Calculated properties

## orthorhombic CsSnClI<sub>2</sub> (space group Pmmm, orthorhombic), uniaxially strained by -1% along [010]
PBE+D3(BJ) results
directionally averaged hole effective mass (harmonic mean): 0.341 m0
strain energy per atom: 0.741 meV atom⁻¹
uniaxial normal stress (compression negative): -0.583 GPa

## Zn2InAl3O8 (space group Cm), -1.5% biaxial strain in the (100) plane
PBE+D3(BJ) results
remark: doubtful
directionally averaged hole effective mass (harmonic mean): 1.999 m0

## orthorhombic ordered Ca<sub>0.5</sub>Sr<sub>0.5</sub>TiO<sub>3</sub> (space group Amm2, orthorhombic), -2% (001) biaxial strain
r2SCAN+D3(BJ)-ATM results
directionally averaged hole effective mass (harmonic mean): 1.249 m0
strain energy per atom: 11.59 meV atom⁻¹
average in-plane stress (tensile positive): -8.147 GPa

## orthorhombic Hf<sub>3</sub>GeO<sub>8</sub> (space group Cmmm, orthorhombic), under 12 GPa
r2SCAN results
remark: doubtful
directionally averaged hole effective mass (harmonic mean): 0.854 m0